r²SCAN predicts that Mn substituting for Si at the (111) twin boundary in MnP-type NiSi (substituting on the most compressed Si site, one solute atom per 1.14 nm²) (remark: not checked against measurements) has a segregation energy from a substitutional site in bulk NiSi (negative if bound) of 0.12 eV.
r²SCAN predicts that Cu substituting for Ni at the coincidence interface of Pnma NiSi(010) with Ta-terminated WC-type TaN(0001) (substituting on the most open Ni site, one solute atom per 1.42 nm², matched at 5:19 surface cells, rotated by 7.4°, TaN strained by 3.5% and -3%) (remark: not checked against measurements; an idealized interface, with no sites tried inside the TaN) has a segregation energy from a substitutional site in bulk NiSi (negative if bound) of -0.70 eV.